DFT results

Crystal; Symmetry; Case; Method; Remark; Result
As1 Si1 Ti6; Pm-3; -; PET-MAD-S 1.6 (machine-learned potential); -; volume 15.5 Å³/atom
Ge2Sc; Fmmm; -; SG4; -; density of states within about 0.4 eV of the Fermi level 0.675 states/eV per atom
alpha-VIr; Cmmm; uniaxial strain ∥ [100]: -0.5%; SevenNet-l3i5 (machine-learned potential); doubtful: it relaxed to a cell whose proportions differ from the given one's by over 8%; lowest optical phonon at the zone centre (negative if imaginary) 33.67 cm⁻¹
Sr2AlNbO6 (strontium aluminum niobate); I4/m; -; HSE06; doubtful; formation energy -3.15 eV/atom